Computed values

formula & symmetry & case & theory & remark & result \\
\hline
diamond-cubic Ge & Fd$\bar{3}$m & substitutional iridium dopant, net magnetization 1 μB (q = 0), 0 μB (q = -1) & DD-r2SCAN & the spin is unsure & transition level above valence band (0/-1) 0.51 eV; transition level below conduction band (0/-1) 0.20 eV \\
CuBi & Pmma & after r2SCAN structural relaxation, unit cell with b < a < c & r2SCAN + Boltzmann transport with a constant relaxation time & this method missed its lab check on Hall coefficients for a constant mean free path; without dispersion, so weakly bound layers or chains may lie too far apart; so anisotropic that a polycrystal's value can lie far from the mean & ordinary weak-field Hall coefficient at 295 K (negative if electron-like) (field along a) 3.15 ×10⁻¹⁰ m³/C; ordinary weak-field Hall coefficient at 295 K (negative if electron-like) (field along b) -7.84 ×10⁻¹⁰ m³/C; ordinary weak-field Hall coefficient at 295 K (negative if electron-like) (field along c) 0.850 ×10⁻¹⁰ m³/C; ordinary weak-field Hall coefficient at 295 K (negative if electron-like) (averaged over directions) -1.28 ×10⁻¹⁰ m³/C \\
underdense amorphous InGaZnO$_4$ of density 4.75 g/cm³ & - & O atom (bonded to 2 In, 1 Ga and 1 Zn; 2.84 Å from the defect) at an O vacancy holding one H (charge +1; as H on metal; the missing O was bonded to 2 In, 1 Ga and 1 Zn; nearest metals Zn at 2.1 Å, Ga at 2.2 Å, In at 2.6 Å, In at 2.7 Å and Ga at 3.3 Å) & r2SCAN & such values missed their lab check; a learned potential made the glass & quadrupole coupling C_Q of ¹⁷O 3.03 MHz; field-gradient asymmetry η 0.43 \\
polar orthorhombic HfO$_2$ (space group Pca2_1) with 12.5% of the cations replaced by Sc and 12.5% by Ta & - & fully relaxed, single Hf$_{24}$Sc$_4$Ta$_4$O$_{64}$ SQS & r2SCAN+rVV10 & - & effective coordination number of Sc 6.6; mean bond length of Sc 2.151 Å; effective coordination number of Hf 6.8; mean bond length of Hf 2.128 Å; effective coordination number of Ta 6.6; mean bond length of Ta 2.042 Å \\